Computed values

1. CoPtNiSi3 [Pmm2], under biaxial strain of -1% in the (100) plane: r2SCAN longest distance from Ni to its first shell of neighbours 2.484 Å, strain normal to the (100) plane 1.692 %
2. NiZn2O4 [Imma], under biaxial strain of -0.75% in the (010) plane: r2SCAN longest distance from Ni to its first shell of neighbours 1.922 Å, strain normal to the (010) plane 0.607 %
3. TiNiCu2 [P2_1/m], under biaxial strain of +1% in the (001) plane: r2SCAN longest distance from Ni to its first shell of neighbours 2.863 Å, strain normal to the (001) plane -0.802 %
4. Ni2Pd4Ge3 [Amm2], under biaxial strain of -1% in the (001) plane: r2SCAN longest distance from Ni to its first shell of neighbours 3.139 Å